Within DFT-PBEsol, antimony replacing selenium (Sb_{Se}) in HgAl₂SeTe₃ (space group P1, triclinic) (1 in every 5 substituted) (remark: doubtful) is found to have a total magnetization of the cell of 0.062 μB and a largest atomic spin magnetic moment of 0.015 μB. Within DFT-r2SCAN, a neutral indium-site vacancy (V_{In}) (site 2 of 5) in In₅NP₄ (space group Cm, monoclinic) (30-atom cell, μi = μi(pure element)) is found to have a formation energy E_f of 4.49 eV. An ultrathin sheet of BiSbTe₃ was studied in PBE0@PBE, where its E_vac − E_VBM equals 5.74 eV. Within r2SCAN+D3(BJ)-ATM, the (100) face of TiPd₂Sn (space group I4/mmm, tetragonal) (film 8.5 angstroms in thickness) is found to have a calculated Eg of 0.00 eV. The (100) surface of Co2WSi2 (space group I4/mmm) (7.0 Å film) was studied in DFT-r2SCAN, where its E_vac − EF equals 5.03 eV. Within optB88-vdW, a neutral Cs interstitial in Cs2SrPb2Se4 (space group C2/m) (27-atom cell, from the pure elements) (remark: doubtful: it includes the strain energy of another functional's geometry) is found to have a formation energy E_f of 0.76 eV. Within DFT (LDA), arsenic replacing oxygen (As_{O}) (site 2 of 3) in BaSn₂O₃ (space group Pca2₁, orthorhombic) (1 in every 12 substituted) is found to have a calculated width of the largest electronic gap close to EF of 0.843 eV and a calculated highest occupied to lowest unoccupied eigenvalue gap of 0.000 eV. The (110) face of La₂ScAg (space group P4mm, tetragonal) (film 5.0 angstroms in thickness) was studied in DFT-PBEsol, where its D(E) averaged from about 0.2 eV below to about 0.2 eV above EF equals 1.540 states/eV per atom.